DFT results

CdFeC₂O₆ (space group No. 148), AFM, alternating (101̄0) planes | r²SCAN (remark: doubtful: the cells may be in different spin or electronic states, so their differences needn't come from the stated change) | energy relative to the ferromagnetically initialized state -282.6 meV per Fe atom
Fe₃Al (space group No. 139), treated as non-magnetic | RPA@PBEsol (remark: doubtful: it includes the strain energy of another functional's geometry) | energy relative to the ferromagnetically initialized state 338.0 meV per Fe atom
Fe₃Zn (space group No. 166), treated as non-magnetic | WC (remark: doubtful: it includes the strain energy of another functional's geometry) | energy relative to the ferromagnetically initialized state 43.51 meV per Fe atom
FeGa₂S₄ (space group No. 164), AFM, alternating (101̄0) planes | LDA (remark: doubtful: it includes the strain energy of another functional's geometry) | energy relative to the ferromagnetically initialized state -88.51 meV per Fe atom